First-principles data

Within GLLB-SC, AgNCO (R3m, rhombohedral) is found to have a conduction-band effective mass of 0.70 mₑ. TiPtCuAl3 (Amm2, orthorhombic) (at 6 GPa) was studied in r2SCAN, where its largest Al–ligand distance in the first coordination shell equals 2.812 Å and its relative volume change equals -3.675 %.